[r2SCAN+D3(BJ)] orthorhombic MgSnO2 (Imma), -3.6% uniaxial strain along [010], other dimensions held: mean nearest-neighbour distance = 2.019 Å, minimum first-shell coordination distance d_min of Mg = 1.967 Å, maximum first-shell bond length around magnesium = 1.967 Å
[DFT-PBEsol] L12 Pd3Au (Pm-3m), +1% biaxial strain in the (110) plane: lowest zone-center optical phonon frequency (negative if imaginary) = 122.7 1/cm
[r2SCAN+D4] hexagonal MgCuO2 (P-6m2): cell volume per atom = 11 Å³/atom
[MACE-MPA-0 (machine-learned potential)] monoclinic In2GaYN4 (Pm): lowest zone-center optical phonon frequency (negative if imaginary) = 73.39 1/cm